Compound & System & Theory & Remark & Deformation energy of the surface [eV] & E_def(adsorbate) [eV] & E_int between the deformed adsorbate and surface [eV] & non-local van der Waals contribution to the adsorption energy [eV] & Change in zero-point vibrational energy on adsorption [eV] & top harmonic vibrational wavenumber of the adsorbate [cm^-1] \\
\hline
O₂ on a GaN(0001) slab with 75% as many Cl as top Ga atoms & intact molecule, surface coverage 0.95 nm^-2 & r2SCAN+rVV10 & the slab has an unscreened polarization field & 0.00 & 0.00 & -0.11 & -0.08 & 0.01 & 1623 \\